First-principles data

Crystal	Symmetry	Case	Theory	Defect formation energy at mid-gap [eV]
Sr₂Ti₃O₈	C2/m	nitrogen-on-oxygen substitution, Wyckoff position 4i (0.09, 0, 0.4), at the chemical potential limit that most favours the defect	r2SCAN with HSE06 band edges	1.99
sulvanite-type copper tantalum sulfide	P-43m	terbium-on-copper substitution, at the defect's most favorable μ limit	r2SCAN with HSE06 band edges	3.35